First-principles data

Calculations on 193Ir Mössbauer spectroscopy of tetragonal RbFeIrAs2 (I-4m2, no. 119) with r2SCAN meta-GGA yield a quadrupole splitting (Ir) of 1.87 mm/s, a field gradient Vzz (Ir) of 12.1 ×10²¹ V/m² and a field gradient's asymmetry (Ir) of 0.01.